Computed values

According to DFT-HSE06, AlIn₂GaN₄ (Cmmm, #65) has a calculated Eg of 1.77 eV.

According to DFT-r2SCAN, LaRh3Al2 (P6/mmm) has a calculated Eg of 0.00 eV.

According to PBEsol+DMFT, AlZnNi₃Ca (P2/m, #10) has a calculated Eg of 0.00 eV.

According to rMGGAC, YLi₂SbTe₂Se₂ (P2/m, #10) has a calculated Eg of 1.23 eV.

At the GW (G0W0@HSE06) level, Cs₂POF₅ (I4mm, #107) shows a calculated Eg of 8.22 eV.

According to DFT-HSE06, Cd₃SSe₂ (Imm2, #44) has a calculated Eg of 1.67 eV.

At the vdW-DF3-opt2 level, LiSb3O4Cl2 (Amm2) (+3% biaxial strain in the (100) plane, other dimensions held) shows a calculated Eg of 1.91 eV.

According to HISS, InCoSc₂ (P4/mmm, #123) (under biaxial strain of -1% in the (100) plane) has a calculated Eg of 0.00 eV.

According to r2SCAN0, TiLi₂N₂ (P3̄m1, #164) has a calculated Eg of 2.90 eV.

At the DFT-r2SCAN level, ZnCr₂B (P6₃/mmc, #194) shows a calculated Eg of 0.00 eV.

At the rev-vdW-DF2 level, ZrSc₂CaO₆ (R3, #146) (+1.2% shear deformation between [112̄0] and [0001]) shows a calculated Eg of 4.33 eV.

According to r2SCAN+rVV10, Cd2SnO4 (Pbam) has a calculated Eg of 1.09 eV.

At the vdW-DF-cx level, Sn₈AuAgIr₂ (I4/mmm, #139) (+4.5% shear deformation between [001] and [100]) shows a calculated Eg of 0.00 eV.

At the HISS+SOC level, Al₃Cu₆SrBa₂ (C2/m, #12) shows a calculated Eg of 0.00 eV.

According to r2SCAN50, AlInAg₂S₂Se₂ (P1, #1) has a calculated Eg of 4.60 eV.

According to DFT-HSE06, PtZnYGe₂ (F222, #22) has a calculated Eg of 0.00 eV.